DFT results

formula  space group  system  theory  CBM depth below vacuum [eV]
GeBi2Te4  R-3m, no. 166  atomically thin sheet, 2L  DFT-LDA  4.50